Computed values

With r²SCAN+rVV10 with PBEsol's Born charges and ε∞, we obtain for (La, Al) co-substituted perovskite SrTiO3 (1 La on Sr sites and 1 Al on Ti sites per 4 formula units) (lowest arrangement found, (110) film clamped to the lattice of SrRuO3, space group P1, pseudocubic axes a ≤ b, single domain at 0 K and fixed strain) (remark: this method missed its lab check; functionals disagree on how polar it is; for one orientation of the dopants; the cell is polar, so this may be a frozen ferroelectric's response; its symmetry isn't settled; r2SCAN+rVV10 missed a lab check of how strain shifts anatase's soft mode; omits the quantum motion that keeps real SrTiO3 non-polar) an induced out-of-plane polarisation at a field of 1 MV/cm, in the softer sense of 11.74 μC/cm2 and an energy stored per unit volume at a through-thickness field of 1 MV/cm of the softer polarity of 3.98 J/cm³.

With LDA, we obtain for perovskite SrTiO3 with 3 Ba for Sr in 4 formula units (lowest arrangement found, (110) film clamped to the lattice of SrRuO3, space group Pmm2, pseudocubic axes a ≤ b, single domain at 0 K and fixed strain) (remark: the same calculation in r2SCAN+rVV10 missed its lab check; for one orientation of the dopants; seems to include a switch that may be irreversible; the cell is polar, so this may be a frozen ferroelectric's response; r2SCAN+rVV10 missed a lab check of how strain shifts anatase's soft mode; omits the quantum motion that keeps real SrTiO3 non-polar) an induced out-of-plane polarisation at a field of 1 MV/cm, in the softer sense of 51.77 μC/cm2 and an energy stored per unit volume at a through-thickness field of 1 MV/cm of the softer polarity of 2.95 J/cm³.

Calculations on rutile-type TiO2 with 1 Al and 1 Ta substituted on the Ti sublattice per 8-formula-unit cell (most stable structure found, P1 symmetry, monodomain (110) film epitaxially constrained to SnO2, axes referred to ideal rutile with a ≤ b, evaluated at fixed strain and 0 K) with PBEsol (remark: the same calculation in r2SCAN+rVV10 missed its lab check; functionals give different space groups; for one orientation of the dopants; the cell is polar, so this may be a frozen ferroelectric's response; r2SCAN+rVV10 missed a lab check of how strain shifts anatase's soft mode; undoped rutile TiO2 comes out much too soft) yield an induced out-of-plane polarisation at a field of 1 MV/cm, in the softer sense of 6.35 μC/cm2 and an energy stored per unit volume at a through-thickness field of 1 MV/cm of the softer polarity of 2.88 J/cm³.

Calculations on Sc-doped rutile TiO2 with 2 Sc replacing Ti and 1 O vacancy per 8 formula units (single-domain (101) thin film coherent with MoO2, at 0 K and constant strain, energetically preferred among sampled configurations, P1 structure, axes of the rutile parent cell) with r²SCAN+rVV10 with PBEsol's Born charges and ε∞ (remark: this method missed its lab check; r2SCAN+rVV10 missed a lab check of how strain shifts anatase's soft mode; undoped rutile TiO2 comes out much too soft) yield an induced out-of-plane polarisation at a field of 1 MV/cm, in the softer sense of 3.25 μC/cm2 and an energy stored per unit volume at a through-thickness field of 1 MV/cm of the softer polarity of 1.63 J/cm³.

Calculations on TiO2 in the rutile structure with Al on 1 of the Ti sites and H on 1 of the interstitial sites in 8 formula units (single-domain (101) thin film coherent with MoO2, at 0 K and constant strain, energetically preferred among sampled configurations, P1 structure, axes of the rutile parent cell) with r²SCAN+rVV10 with PBEsol's Born charges and ε∞ (remark: this method missed its lab check; for one orientation of the dopants; the cell is polar, so this may be a frozen ferroelectric's response; r2SCAN+rVV10 missed a lab check of how strain shifts anatase's soft mode; undoped rutile TiO2 comes out much too soft) yield an induced out-of-plane polarisation at a field of 1 MV/cm, in the softer sense of 6.15 μC/cm2 and an energy stored per unit volume at a through-thickness field of 1 MV/cm of the softer polarity of 3.07 J/cm³.

Calculations on Al-doped rutile TiO2 with 2 Al replacing Ti and 1 O vacancy per 8 formula units (lowest arrangement found, (110) film strained 50% of the way to the lattice of SnO2, space group P1, the ideal rutile cell's axes a ≤ b, single domain at 0 K and fixed strain) with PBEsol (remark: the same calculation in r2SCAN+rVV10 missed its lab check; functionals disagree on whether it's polar; the field probably drives it into or near another form; the cell is polar, so this may be a frozen ferroelectric's response; its symmetry isn't settled; r2SCAN+rVV10 missed a lab check of how strain shifts anatase's soft mode; undoped rutile TiO2 comes out much too soft) yield an induced out-of-plane polarisation at a field of 1 MV/cm, in the softer sense of 19.21 μC/cm2 and an energy stored per unit volume at a through-thickness field of 1 MV/cm of the softer polarity of 11.80 J/cm³.

With r²SCAN+rVV10 with PBEsol's Born charges and ε∞, we obtain for Al-doped rutile TiO2 with 2 Al replacing Ti and 1 O vacancy per 16 formula units (film orientation: (100), biaxial strain: +2%, configuration: lowest-energy found, space group: P1, axes: ideal rutile, single domain, T: 0 K, strain fixed) (remark: this method missed its lab check; the rutile cell can't hold a distortion that may lower it; the cell is polar, so this may be a frozen ferroelectric's response; r2SCAN+rVV10 missed a lab check of how strain shifts anatase's soft mode; undoped rutile TiO2 comes out much too soft) an induced out-of-plane polarisation at a field of 1 MV/cm, in the softer sense of 7.23 μC/cm2 and an energy stored per unit volume at a through-thickness field of 1 MV/cm of the softer polarity of 3.64 J/cm³.

Calculations on rutile-type TiO2 with 1 Al and 1 Ta substituted on the Ti sublattice per 8-formula-unit cell (monodomain (110) epilayer, 0% biaxial strain, most stable arrangement identified, sp. gr. Cm, ideal rutile crystal axes a ≤ b, constant-strain conditions at 0 K) with LDA (remark: the same calculation in r2SCAN+rVV10 missed its lab check; for one orientation of the dopants; seems to include a switch that may be irreversible; the cell is polar, so this may be a frozen ferroelectric's response; r2SCAN+rVV10 missed a lab check of how strain shifts anatase's soft mode; undoped rutile TiO2 comes out much too soft) yield an induced out-of-plane polarisation at a field of 1 MV/cm, in the softer sense of 21.26 μC/cm2 and an energy stored per unit volume at a through-thickness field of 1 MV/cm of the softer polarity of 5.76 J/cm³.

With r²SCAN+rVV10 with PBEsol's Born charges and ε∞, we obtain for perovskite SrTiO3 with 1 Hf for Ti in 4 formula units ((001) film clamped to the lattice of LaNiO3, space group P4, pseudocubic axes a ≤ b, single domain at 0 K and fixed strain) (remark: this method missed its lab check; for one orientation of the dopants; the cell is polar, so this may be a frozen ferroelectric's response; r2SCAN+rVV10 missed a lab check of how strain shifts anatase's soft mode; omits the quantum motion that keeps real SrTiO3 non-polar) an induced out-of-plane polarisation at a field of 1 MV/cm, in the softer sense of 3.59 μC/cm2 and an energy stored per unit volume at a through-thickness field of 1 MV/cm of the softer polarity of 1.85 J/cm³.

With LDA, we obtain for the 8-formula-unit anatase TiO2 supercell with 1 Zr substituted for Ti ((101) film at +2% biaxial strain, space group P1, the ideal anatase cell's axes, single domain at 0 K and fixed strain) (remark: the same calculation in r2SCAN+rVV10 missed its lab check; the cell is polar, so this may be a frozen ferroelectric's response; r2SCAN+rVV10 missed a lab check of how strain shifts anatase's soft mode) an induced out-of-plane polarisation at a field of 1 MV/cm, in the softer sense of 4.03 μC/cm2 and an energy stored per unit volume at a through-thickness field of 1 MV/cm of the softer polarity of 2.02 J/cm³.

Calculations on the perovskite phase of BaTiO3 ((110) film at +2% biaxial strain, space group Cm, pseudocubic axes a ≤ b, single domain at 0 K and fixed strain) with LDA (remark: the same calculation in r2SCAN+rVV10 missed its lab check; the cell is polar, so this may be a frozen ferroelectric's response; r2SCAN+rVV10 missed a lab check of how strain shifts anatase's soft mode) yield an induced out-of-plane polarisation at a field of 1 MV/cm, in the softer sense of 5.99 μC/cm2 and an energy stored per unit volume at a through-thickness field of 1 MV/cm of the softer polarity of 3.10 J/cm³.

With r²SCAN+rVV10 with PBEsol's Born charges and ε∞, we obtain for Y-doped rutile TiO2 with 2 Y replacing Ti and 1 O vacancy per 8 formula units (single-domain (101) thin film coherent with IrO2, at 0 K and constant strain, energetically preferred among sampled configurations, P1 structure, axes of the rutile parent cell) (remark: this method missed its lab check; the rutile cell is partly reconstructed; the cell is polar, so this may be a frozen ferroelectric's response; r2SCAN+rVV10 missed a lab check of how strain shifts anatase's soft mode; undoped rutile TiO2 comes out much too soft) an induced out-of-plane polarisation at a field of 1 MV/cm, in the softer sense of 4.01 μC/cm2 and an energy stored per unit volume at a through-thickness field of 1 MV/cm of the softer polarity of 2.00 J/cm³.